DFT results

Compound & Symmetry & Case & Method & Remark & Result \\
\hline
orthorhombic ScNiAl$_2$ & Cmcm & - & PBEsol+DMFT & - & largest lasting moment of a d shell in the paramagnet 0.009 μB; largest instantaneous moment of a d shell 0.973 μB; mass enhancement of the quasiparticles 1.040 \\
cubic perovskite BaNbO3 & Pm-3m & Si substituting for Nb, 1 in 7 & PBEsol+DMFT & - & largest lasting moment of a d shell in the paramagnet 0.213 μB; largest instantaneous moment of a d shell 1.490 μB \\
orthorhombic CuSeO$_4$ & Pnma & substitutional nitrogen on the oxygen site (N$_{O}$) (1-fold site), 1 in 32 & PBEsol+DMFT & - & largest lasting moment of a d shell in the paramagnet 0.950 μB; largest instantaneous moment of a d shell 1.030 μB \\
tetragonal MnV$_2$Co$_4$Ga & I4mm & - & PBEsol+DMFT & - & largest lasting moment of a d shell in the paramagnet 3.321 μB; largest instantaneous moment of a d shell 3.530 μB \\
tetragonal FeCo$_2$Ni (110) & P4mm & 7.0 Å film & PBEsol+DMFT & - & largest lasting moment of a d shell in the paramagnet 2.658 μB; largest instantaneous moment of a d shell 2.838 μB \\
orthorhombic Fe$_4$Ni$_5$ & Immm & - & PBEsol+DMFT & - & largest lasting moment of a d shell in the paramagnet 2.047 μB; largest instantaneous moment of a d shell 2.485 μB \\
monoclinic Ti$_5$SeS$_3$ & Cm & - & PBEsol+DMFT & - & largest lasting moment of a d shell in the paramagnet 0.225 μB; largest instantaneous moment of a d shell 1.636 μB; mass enhancement of the quasiparticles 1.251 \\
rhombohedral V$_3$CoGaSe$_8$ & R3m & neutral antisite gallium on the selenium sublattice (Ga$_{Se}$) (next to 1 Co, 1 Ga and 2 V), 26-atom cell & PBEsol+DMFT & - & largest lasting moment of a d shell in the paramagnet 0.935 μB; largest instantaneous moment of a d shell 2.024 μB \\
orthorhombic La$_5$FeAg$_2$ & Pbam & - & PBEsol+DMFT & - & largest lasting moment of a d shell in the paramagnet 0.175 μB; largest instantaneous moment of a d shell 1.742 μB; mass enhancement of the quasiparticles 1.047 \\
K2NiF4-type Ca$_2$SiO$_4$ & - & substitutional palladium on the calcium site (Pd$_{Ca}$), 25% Pd & PBEsol+DMFT & - & largest lasting moment of a d shell in the paramagnet 0.024 μB; largest instantaneous moment of a d shell 0.805 μB \\
rhombohedral MnGa$_4$ & R$\bar{3}$m & substitutional arsenic on the manganese site (As$_{Mn}$), 1 in 6 & PBEsol+DMFT & - & largest lasting moment of a d shell in the paramagnet 0.505 μB; largest instantaneous moment of a d shell 2.036 μB \\
Ti4SnN2O & P-6m2 & - & PBEsol+DMFT & - & largest lasting moment of a d shell in the paramagnet 0.118 μB; largest instantaneous moment of a d shell 1.556 μB \\
Ni6InSb & P4/mmm & neutral Ni vacancy (next to 8 Ni and 4 Sb), 32-atom cell & PBEsol+DMFT & - & largest lasting moment of a d shell in the paramagnet 0.166 μB; largest instantaneous moment of a d shell 1.004 μB \\
tetragonal SrCrNiP$_2$ & I$\bar{4}$m2 & - & PBEsol+DMFT & - & largest lasting moment of a d shell in the paramagnet 0.712 μB; largest instantaneous moment of a d shell 2.086 μB \\
bilayer nickelate La$_3$Ni$_2$O$_6$ & - & substitutional fluorine on the oxygen site (F$_{O}$) (4-fold site), 1 in 18 & PBEsol+DMFT & - & largest lasting moment of a d shell in the paramagnet 0.486 μB; largest instantaneous moment of a d shell 1.039 μB \\
tetragonal MgNi$_2$Ga (110) & P4/mmm & 4.1 Å film & PBEsol+DMFT & - & largest lasting moment of a d shell in the paramagnet 0.076 μB; largest instantaneous moment of a d shell 0.939 μB; mass enhancement of the quasiparticles 1.316 \\
orthorhombic MoInO$_4$ (010) & Cmmm & 6.8 Å film & PBEsol+DMFT & - & largest lasting moment of a d shell in the paramagnet 0.676 μB; largest instantaneous moment of a d shell 1.668 μB; mass enhancement of the quasiparticles 1.638 \\
hexagonal Ru$_4$Rh$_3$ & P6$_3$/m & - & PBEsol+DMFT & - & largest lasting moment of a d shell in the paramagnet 0.110 μB; largest instantaneous moment of a d shell 1.602 μB; mass enhancement of the quasiparticles 1.196 \\
low-temperature orthorhombic La$_2$NiO$_4$ & - & substitutional lead on the lanthanum site (Pb$_{La}$), 12.5% Pb & PBEsol+DMFT & - & largest lasting moment of a d shell in the paramagnet 1.572 μB; largest instantaneous moment of a d shell 1.732 μB \\
rock-salt CrN & Fm-3m & F substituting for N, 1 in 16 & PBEsol+DMFT & not the ground state & largest lasting moment of a d shell in the paramagnet 2.618 μB; largest instantaneous moment of a d shell 2.898 μB \\
rhombohedral Hf$_3$VN$_4$ & R$\bar{3}$m & - & PBEsol+DMFT & - & largest lasting moment of a d shell in the paramagnet 0.661 μB; largest instantaneous moment of a d shell 1.853 μB \\
tetragonal Sc$_2$MnGe$_2$ & P4/mbm & substitutional molybdenum on the manganese site (Mo$_{Mn}$), 1 in 6 & PBEsol+DMFT & not the ground state & largest lasting moment of a d shell in the paramagnet 3.279 μB; largest instantaneous moment of a d shell 3.479 μB \\
tetragonal YFeC & P4$_2$/mmc & neutral carbon vacancy (V$_{C}$), 24-atom cell & PBEsol+DMFT & - & largest lasting moment of a d shell in the paramagnet 2.394 μB; largest instantaneous moment of a d shell 2.642 μB \\
tetragonal ZnV$_2$O$_4$ & - & - & PBEsol+DMFT & not the ground state & largest lasting moment of a d shell in the paramagnet 1.914 μB; largest instantaneous moment of a d shell 2.138 μB \\
C11b Cr$_2$Al & - & substitutional rhodium on the chromium site (Rh$_{Cr}$), 1 in 18 & PBEsol+DMFT & - & largest lasting moment of a d shell in the paramagnet 0.282 μB; largest instantaneous moment of a d shell 1.989 μB \\
Ba2CoNiGa4 & P-1 & - & PBEsol+DMFT & - & largest lasting moment of a d shell in the paramagnet 0.277 μB; largest instantaneous moment of a d shell 1.410 μB; mass enhancement of the quasiparticles 1.231 \\
GdPd2In & Fm-3m & - & PBEsol+DMFT & - & largest lasting moment of a d shell in the paramagnet 0.021 μB; largest instantaneous moment of a d shell 0.731 μB \\
Pt5Ni & P-62m & (10-10) surface, 8.1 Å film & PBEsol+DMFT & - & largest lasting moment of a d shell in the paramagnet 0.469 μB; largest instantaneous moment of a d shell 1.062 μB; mass enhancement of the quasiparticles 1.270 \\
tetragonal Cs$_2$AuMnBr$_6$ & I4/mmm & neutral antisite gold on the cesium sublattice (Au$_{Cs}$), 30-atom cell & PBEsol+DMFT & - & largest lasting moment of a d shell in the paramagnet 4.379 μB; largest instantaneous moment of a d shell 4.453 μB \\
MnAu2 & Pnma & - & PBEsol+DMFT & - & largest lasting moment of a d shell in the paramagnet 3.845 μB; largest instantaneous moment of a d shell 3.932 μB \\
FeAl6 & Cmcm & - & PBEsol+DMFT & - & largest lasting moment of a d shell in the paramagnet 0.096 μB; largest instantaneous moment of a d shell 1.631 μB \\
cubic FeCo$_2$Ga & Fm$\bar{3}$m & substitutional beryllium on the iron site (Be$_{Fe}$), 1 in 8 & PBEsol+DMFT & - & largest lasting moment of a d shell in the paramagnet 2.568 μB; largest instantaneous moment of a d shell 2.776 μB \\